niobium tungsten molybdenum carbide (NbW<sub>2</sub>Mo<sub>2</sub>C<sub>5</sub>) [P3m1, trigonal] / r2SCAN meta-GGA / ρ<sub>ph</sub>(300 K) in the ab plane: 18.25 micro-ohm cm / ρ<sub>ph</sub>(300 K) along c: 66.01 micro-ohm cm / e-ph coupling constant: 0.315 / electron mean free path at 300 K: 9.240 nm
BaBr<sub>4</sub>Ca<sub>2</sub>I<sub>2</sub> [C2, monoclinic] / DFT (PBEsol) / average electron effective mass: 0.79 m_0
AgAl<sub>2</sub>CuSe<sub>2</sub>Te<sub>2</sub> [P1, triclinic] / DFT (PBEsol) (remark: doubtful) / static k value: 10.9
tantalum selenide (TaSe<sub>2</sub>) [P-6m2, hexagonal], -2% biaxial strain parallel to (0001) / HSE06+D3(BJ) / calculated VBM–CBM gap: 0.00 eV [observed: unstrained TaSe2 (phase not stated): band gap 0 eV (a metal, no gap)]
W-Co compound WCo<sub>2</sub> [Fd-3m, cubic] / r2SCAN+rVV10 / net magnetic moment μ: 1.28 μB per atom
HgSe<sub>3</sub>TeZn<sub>3</sub> [Pm, monoclinic] / DFT (PBEsol) / calculated direct gap E<sub>g</sub>,dir: 0.356 eV
La-Cu-Al compound La<sub>2</sub>CuAl<sub>3</sub> [P3m1, trigonal] / MACE-MPA-0 (machine-learned potential) / formation energy from the elements: -0.39 eV per atom
scandium indium aluminum nitride (Sc<sub>3</sub>In<sub>2</sub>AlN<sub>6</sub>) [P2/m, monoclinic] / DFT (PBEsol) / polycrystalline transverse sound velocity: 4.790 km/s / Debye temperature Θ<sub>D</sub> from the average sound velocity: 705.6 K
Ir2PtNi [I-4m2] / r2SCAN meta-GGA / density ρ: 19.49 g/cm³ / average nearest-neighbor distance: 2.678 Å / lattice parameter a: 3.787 Å / c: 7.583 Å / average distance from the Pt site to its 12 nearest neighbors: 2.679 Å
indium aluminum oxide (InAlO<sub>3</sub>) [R3m, rhombohedral], -2.4% biaxial strain parallel to (11-20) / r2SCAN meta-GGA / c: 17.51 Å / density ρ: 5.927 g/cm³ / average nearest-neighbor distance: 1.904 Å / minimum first-shell coordination distance d<sub>min</sub> of O: 1.844 Å / longest O–neighbour distance in the first coordination sphere: 1.882 Å / ε<sub>zz</sub> (z normal to the (11-20) plane): 2.505 %
hafnium selenide (Hf<sub>3</sub>Se<sub>2</sub>) [I4/mmm, tetragonal] / rVV10 / cell volume per atom: 22.0 Å³ per atom
CGeSi<sub>4</sub> [P3m1, trigonal] / DFT (PBEsol) / calculated VBM–CBM gap: 0.00 eV
lithium cadmium iodide (Li<sub>2</sub>CdI<sub>4</sub>) [C2/m, monoclinic] / LC-ωPBE / calculated direct gap E<sub>g</sub>,dir: 8.308 eV / polycrystalline shear modulus in the Voigt-Reuss-Hill approximation: 6.97 GPa / VRH-averaged elastic modulus E: 18.25 GPa / polycrystalline Poisson's ratio ν (Hill average): 0.309 / aggregate compressional wave velocity V<sub>P</sub>: 2.367 km/s / polycrystalline transverse sound velocity: 1.244 km/s
chalcopyrite MgP<sub>2</sub>Si, under +1.5% shear between [100] and [001] / DFT (PBEsol) (remark: without LO-TO splitting) / top zone-centre optical mode: 481 cm⁻¹
Sc2FeRuIn2 [Amm2], +3.6% uniaxial strain along [100] / MACE-MPA-0 (machine-learned potential) / cell volume per atom: 18.6 Å³ per atom
monoclinic P<sub>2</sub>W / r2SCAN meta-GGA / e-ph coupling constant: 0.370 / electron mean free path at 300 K: 5.625 nm
Al-Ir-Zn compound AlIrZn<sub>2</sub> [I-4m2, tetragonal] / r2SCAN+SOC / cell volume per atom: 13.7 Å³ per atom
barium strontium tantalum oxide (BaSrTa<sub>2</sub>O<sub>6</sub>) [P4/mmm, tetragonal], under +2.4% shear between [001] and [110] / r2SCAN meta-GGA / average nearest-neighbor distance: 2.186 Å / minimum first-shell coordination distance d<sub>min</sub> of Ba: 2.872 Å / longest Ba–neighbour distance in the first coordination sphere: 2.932 Å
Rb2KTcO4 [I-4], at 7.5 GPa / DFT-LDA / calculated VBM–CBM gap: 0.97 eV
TiCoAgCu [F-43m] / MACE-MPA-0 (machine-learned potential) / formation energy from the elements: 0.08 eV per atom
shirokshinite (F<sub>2</sub>KMg<sub>2</sub>NaO<sub>10</sub>Si<sub>4</sub>) / HSE06 hybrid DFT / calculated VBM–CBM gap: 7.18 eV
NbS<sub>2</sub>Se<sub>4</sub>Sn<sub>2</sub> [P3m1, trigonal] / DFT-LDA / calculated VBM–CBM gap: 0.00 eV
sodium hafnium tungsten oxide (Na<sub>2</sub>HfWO<sub>6</sub>) [R-3, rhombohedral] / MS1 (remark: doubtful) / reciprocal of the direction-averaged inverse hole effective mass: 4.090 m_0
zirconium tungsten titanium silicide (ZrWTi<sub>2</sub>Si<sub>4</sub>) [Pm, monoclinic] / optPBE-vdW / formation energy from the elements: -0.51 eV per atom